Calculated properties

Compound	Space group	Method	Result
trigonal Ca6SO2F6	P-31m, trigonal	r2SCAN+D3(BJ)	density 3.158 g/cm³; mean distance to the nearest neighbour 2.289 Å; lattice constant a 6.434 Å; lattice constant c 6.139 Å; mean distance from the F site to its 3 nearest neighbours 2.312 Å
orthorhombic B6NSb5	Pmm2, orthorhombic	r2SCAN meta-GGA	density 5.914 g/cm³; mean distance to the nearest neighbour 2.042 Å; lattice constant a 3.617 Å; lattice constant b 10.74 Å; lattice constant c 4.970 Å; mean distance from the Sb site to its 4 nearest neighbours 2.273 Å
orthorhombic CsMg2Zn2As3	Pmmm, orthorhombic	r2SCAN meta-GGA	density 4.454 g/cm³; mean distance to the nearest neighbour 2.713 Å; lattice constant a 4.209 Å; lattice constant b 4.410 Å; lattice constant c 10.79 Å; mean distance from the Zn site to its 4 nearest neighbours 2.634 Å
Zn2CoSn	P63/mmc	DFT (PBEsol)	density 8.339 g/cm³; mean distance to the nearest neighbour 2.465 Å; lattice constant a 4.225 Å; lattice constant c 7.943 Å; mean distance from the Zn site to its 11 nearest neighbours 2.772 Å
In2Sn3S3Te3	R3m	r2SCAN+rVV10	density 5.793 g/cm³; mean distance to the nearest neighbour 2.791 Å; lattice constant a 4.119 Å; lattice constant c 62.31 Å; mean distance from the Sn site to its 3 nearest neighbours 2.760 Å
rhombohedral NaBrI6	R-3m, rhombohedral	DFT (PBEsol)	density 3.968 g/cm³; mean distance to the nearest neighbour 2.867 Å; lattice constant a 12.50 Å; lattice constant c 8.024 Å; mean distance from the Na site to its 6 nearest neighbours 3.310 Å
tetragonal Ti6RuRh	I4/mmm, tetragonal	r2SCAN meta-GGA	density 6.472 g/cm³; mean distance to the nearest neighbour 2.697 Å; lattice constant a 4.324 Å; lattice constant c 13.48 Å; mean distance from the Ti site to its first shell of neighbours 2.904 Å
triclinic C8H9FN2O3	P-1, triclinic	HSE06+D3	density 1.612 g/cm³; mean distance to the nearest neighbour 1.128 Å; lattice constant a 7.310 Å; lattice constant b 7.829 Å; lattice constant c 8.177 Å; mean distance from the F site to its first shell of neighbours 1.342 Å